Computed values

## C12H22O4 in P-1
r2SCAN+rVV10 results
CBM effective mass: 2.50 mₑ

## zincblende MgS
r²SCAN results
CBM effective mass: 0.29 mₑ

## C8H7NO3S in P2_1/m
r2SCAN+rVV10 results
CBM effective mass: 7.00 mₑ

## SrLaCuTeS2 in Cmcm
r2SCAN+rVV10 results
CBM effective mass: 0.80 mₑ